With GGA-PBE, we obtain for PbZrO3 [Amm2] (+2.25% shear strain between [001] and [010]) a mean distance to the nearest neighbour of 2.111 Å, a shortest distance from Pb to its first shell of neighbours of 2.384 Å and a longest distance from Pb to its first shell of neighbours of 2.699 Å.
With GGA-PBE, we obtain for TmAu intermetallic [Pm-3m, no. 221] (keeping the TmHg lattice) a mean distance to the nearest neighbour of 3.247 Å and a mean distance from the Au site to its 8 nearest neighbours of 3.247 Å.
Calculations on a two-dimensional structure of tungsten molybdenum oxide WMoO6 (strained +2% along both in-plane axes) with GGA-PBE yield a mean distance to the nearest neighbour of 1.824 Å, a height between the outermost atoms of 6.357 Å, a shortest distance from Mo to its first shell of neighbours of 1.674 Å and a longest distance from Mo to its first shell of neighbours of 1.674 Å.
Calculations on the lithium titanium selenide LiTiSe2 [P-3m1, no. 164] (keeping the LiTiS2 lattice) with GGA-PBEsol yield a mean distance to the nearest neighbour of 2.488 Å and a mean distance from the Se site to its 6 nearest neighbours of 2.493 Å.
With GGA-PBE, we obtain for galena (PbS) (biaxially strained by +1.5% in the (001) plane, cell otherwise fixed) a mean distance to the nearest neighbour of 3.001 Å, a shortest distance from Pb to its first shell of neighbours of 3.001 Å and a longest distance from Pb to its first shell of neighbours of 3.046 Å.
Calculations on As4S3Te3 [C2/m, no. 12] (keeping the Sb4S3Te3 lattice) with PBE+D3(BJ) yield a mean distance to the nearest neighbour of 2.652 Å and a mean distance from the As site to its 6 nearest neighbours of 2.819 Å.
With GGA-PBEsol, we obtain for the copper thallium telluride Cu2TlTe2 [I4/mmm, no. 139] (keeping the Cu2TlSe2 lattice) a mean distance to the nearest neighbour of 2.685 Å and a mean distance from the Te site to its 4 nearest neighbours of 2.548 Å.
With GGA-PBEsol, we obtain for the rubidium gallium niobium fluoride Rb4GaNbF12 [P-3m1, no. 164] (keeping the Rb4GaVF12 lattice) a mean distance to the nearest neighbour of 2.093 Å and a mean distance from the Nb site to its 6 nearest neighbours of 1.904 Å.